Calculated properties

otherwise bare Si(001)-(2×1), reaction CH3* + H* → CH4(g) (recombinative desorption) at the two atoms of one dimer (Si-CH3 and Ge-H), 2.36 nm² cell by HSE06-D3(BJ)//r²SCAN+rVV10 (remark: not checked against measurements; other bonds change too; the surface rearranged as it relaxed) -> reaction energy (to the separated products) 1.43 eV, reaction energy (to the adsorbed products, before desorption) 1.19 eV, desorption energy of the gaseous product 0.24 eV
gas-phase dissociative electron attachment e⁻ + GeHMeCl2 → GeMeCl2⁻ + H by ωB97M-V//ωB97X-D3(BJ) (remark: not checked against measurements) -> thermochemical threshold energy at 0 K 0.47 eV
Ge (germanium) (space group Fd-3m, cubic), Ge knock-on, bonded to 4 Ge, 144-atom cell at 0 K, kicked about 3° off [-1-1-1], 69° from pointing at a bonded neighbour, on a line that passes 2.1 Å from the Ge atom 4.2 Å ahead by r²SCAN molecular dynamics (remark: not checked against measurements; from the kinematics of one head-on collision with a free atom) -> minimum Xe ion energy to give the threshold recoil (for any lasting damage) 10.4 eV, minimum electron energy to give the threshold recoil (for any lasting damage) 253 keV
clean Rh(111), N atom (in C8H24N4Ta; bonded to 2 C and Ta; N-C 1.44 to 1.46 Å, N-Ta 2.04 Å) of reacted Ta(NMe2)5 (split into C8H24N4Ta (on Rh) and C2H6N (on Rh)), coverage 1.01 per nm² by PBEsol ΔSCF on r²SCAN+rVV10 geometries (remark: its lab check passed, but had no case like this; other products may be lower) -> core-level N 1s binding energy (from the Fermi level, calibrated to one measured line) 398.07 eV
antipolar orthorhombic (Pbca) Hf0.5Zr0.5O2 with Y on 6.25% of the cation sites and Ta on 6.25% of the cation sites, stress-free, one quasi-random Hf14Zr14Y2Ta2O64 cell by r²SCAN+rVV10 -> mean Bader charge of Y 2.25 e, mean Bader charge of Hf 2.73 e, mean Bader charge of Zr 2.69 e, mean Bader charge of Ta 3.04 e, mean Bader charge of O -1.35 e
Si(100)-p(2×2) + 3.4 HBr/nm², adsorbed on the bare buckled-dimer surface, removal of one surface atom as SiBr2(g), 1.18 nm² cell by HSE06//r²SCAN+rVV10 (remark: not checked against measurements; an upper bound) -> removal energy (at the easiest site found, with any ligands taken from the surface) 5.70 eV
isolated neutral Rh–Pd atom pair, lowest electronic state found, spin-unrestricted by scalar-relativistic r²SCAN -> expectation value of S² (0.8 Å apart) 1.80, expectation value of S² (0.9 Å apart) 3.76, expectation value of S² (1 Å apart) 3.76, expectation value of S² (1.1 Å apart) 3.76, expectation value of S² (1.2 Å apart) 3.76, expectation value of S² (1.3 Å apart) 3.77
the reaction OCH(O)NCHO* → NCHO* + HCOO* on Cu(111) by rev-vdW-DF2 (remark: this method missed its lab check) -> activation barrier from the adsorbed reactant 0.49 eV
binding of Cl⁻ to [IrCl(H₂O)₅]²⁺ in aqueous solution to form [IrCl₂(H₂O)₄]⁺ and H₂O by PBE0-D3(BJ)/SMD//B3LYP-D4 with 12 explicit outer waters (remark: the same calculation in ωB97M-V/SMD missed its lab check; the method's mean absolute error on like measurements is 2.2 log units) -> log10 of the binding constant at 25 °C 0.8
lanthanum interstitial in amorphous SiOCN with 11% hydrogen, Fermi level at mid-gap by DD-PBE0 on r²SCAN geometries (remark: not checked against measurements; the glass is a bond-switching model) -> most stable charge state 1 e
the aqueous cleavage of the Si-O bond of Si(CH3)3-OH (a cluster model of a low-k organosilicate) by H3PO4, 3 further explicit waters, etchant at 1 mol/L, direct path with no adduct by LC-ωPBE-D3(BJ)/SMD//B3LYP-D4 (remark: this method missed its lab check; a structure keeps a stray imaginary mode) -> Gibbs energy of the transition state relative to the separated reactants (Si-O forms and Si-O breaks, 25 °C) 87.9 kJ/mol
freestanding (001)-oriented nonpolar Pbcn HfO₂ thin film with a thickness of 6 cation layers, indexed on a 4.9 × 5.7 × 5.2 Å cell, with 2 H2O taken up on each face per 28 Å² cell by one-shot HSE06 on r²SCAN+rVV10 orbitals and geometries (remark: not checked against measurements; sensitive to the arrangement of H; the k-mesh can miss a band edge) -> electron affinity (from the bulk band edge, mean of both faces) 1.27 eV
amorphous Si3N4 with 4.3 NH2 and 4.3 NH per nm², reaction N-H* + SiMe(NMe2)3 → N-SiMe(NMe2)2* + HNMe2 (SiMe(NMe2)3 = tris(dimethylamino)(methyl)silane), 1.16 nm² cell by r²SCAN+rVV10 (remark: one patch of a glass that a learned potential made; the slab has a lower form) -> Bader charge of the reacting H atom at the transition state 0.50 e, Bader charge of the reacting Si atom at the transition state 3.09 e
CoSi(100), Co/Si-terminated: cyclo[CH(SiCl)CHCHCHCH]* → cyclo[CH(Si)CHCHCHCH]* + Cl* by harmonic transition-state theory on optB88-vdW//rev-vdW-DF2 (remark: the same calculation in rev-vdW-DF2 missed its lab check on barriers; the saddle has no imaginary mode on a rigid slab; the saddle is mainly another motion than the bond's breaking) -> log10 of the forward rate constant in s⁻¹ (200 °C) 8.1, log10 of the forward rate constant in s⁻¹ (300 °C) 9.0, log10 of the forward rate constant in s⁻¹ (400 °C) 9.6, log10 of the backward rate constant in s⁻¹ (300 °C, per site at unit coverages) 12.3
Pt (platinum) (space group Fm-3m, cubic), chlorine interstitial, most stable site, Cl next to 4 Pt, Cl taken from HCl with release of H2 by RPBE on rescaled r²SCAN geometries (remark: not checked against measurements; run without spin, though r2SCAN would give the crystal moments; the small cell strains the interstitial, raising its energy) -> solution energy (without zero-point energy) 6.23 eV, solution energy (with zero-point energy from r2SCAN) 6.26 eV
amorphous In-Ga-Zn-O (In:Ga:Zn = 5:1:6), O atom (neighbours Zn at 1.99 Å (which has 4 O), Zn at 2.05 Å (4 O), In at 2.12 Å (5 O), In at 2.20 Å (6 O)), defect-free, quenched sample 1, 1 eV broadening, energy scale calibrated to ZnO's measured peak by LAK with a full core hole on r²SCAN geometries (remark: not checked against measurements; a learned potential made the glass) -> peak cross-section of the O K-edge absorption (1st of 2 peaks) 1.19 Mb, peak cross-section of the O K-edge absorption (2nd of 2 peaks) 0.72 Mb
gaseous NbI⁻, sextet, anion of: niobium monoiodide by r²SCAN-D4//ωB97X-D3(BJ) (remark: a ground state's spin is unsure) -> electronic energy of the quartet relative to the sextet 0.62 eV
gaseous SiH2(NMe3), name: dihydrido(trimethylamine)silicon by r²SCAN-D4//ωB97X-D3(BJ) (remark: not checked against measurements; the ion is at best metastable) -> anion vertical detachment energy (the anion is in loosely held pieces) 1.45 eV
B4 zinc monoxide, Coᵢ diffusion, path: the lowest for long-range travel within one plane, charge +2 by DD-r²SCAN (remark: not checked against measurements) -> migration barrier 0.88 eV
amorphous ternary oxide containing gallium and zinc in a mole ratio of 1 to 1, O vacancy holding one H (charge 0; as H on metal; the missing O was bonded to 2 Ga and 2 Zn; nearest metals Ga at 1.8 Å, Ga at 1.8 Å, Zn at 2.3 Å, Zn at 2.3 Å and Zn at 3.5 Å) by DFT-HSE06 (remark: not checked against measurements; a learned potential made the glass) -> energy relative to the mean of the two neighbouring charge states (positive if this form is never stable) 0.68 eV
Al(CH₃)₃ on Al/Ni-terminated NiAl(110) by RPBE//rev-vdW-DF2 (remark: the same calculation in rev-vdW-DF2 missed its lab check) -> adsorption energy (negative if bound) 0.05 eV, formation energy (against Al(s), CH4(g) and H2(g)) 2.15 eV
low-density a-InGaZnO₄ model with ρ = 5.53 g·cm⁻³, Zn atom (bonded to 4 O; 2.98 Å from the defect) at an O vacancy holding two H (charge +2; as one H on metal and a hydroxyl; the missing O was bonded to 1 In and 2 Ga; nearest metals Ga at 1.7 Å, In at 2.2 Å, Ga at 2.5 Å, Zn at 3.0 Å and Ga at 3.5 Å) by LAK on r²SCAN geometries (remark: such values missed their lab check; a learned potential made the glass) -> quadrupole coupling C_Q of ⁶⁷Zn -14.6 MHz
gaseous SnF4(OMe2), name: (dimethyl ether)tetrafluorotin by ωB97M-V//ωB97X-D3(BJ) -> Sn 5s share of the extra electron's orbital in the fragmented anion 43 %, F 2p share of the extra electron's orbital in the fragmented anion 33 %, Sn 5p share of the extra electron's orbital in the fragmented anion 18 %, share of the extra electron's orbital in the fragmented anion that lies outside the free atoms' occupied shells 4 %, root-mean-square radius of the extra electron's orbital in the fragmented anion 1.8 Å
B substituting for Si at the coincidence interface of tetragonal WSi2(110) with Si-terminated 3C-SiC(111), one solute atom per 0.71 nm², matched at 4:9 surface cells, rotated by 0.2°, SiC strained by -1.7% and -2.5% by DFT-PBEsol (remark: the same calculation in r2SCAN missed its lab check; an idealized interface, with no sites tried inside the SiC; includes a transfer of charge that parted faces wouldn't have) -> Rice-Wang change in the work of separation per solute atom (negative if embrittling) (solute on the SiC fracture surface) 0.30 eV